Q: What does HSE06 give for Sc2O (space group P63mc)?
A: The volume per atom is 16 Å³/atom.

Q: What does N12 give for CaCuZn2Sn (space group Fmm2) (remark: doubtful: it relaxed to a cell whose proportions differ from the given one's by over 8%)?
A: The volume per atom is 19 Å³/atom.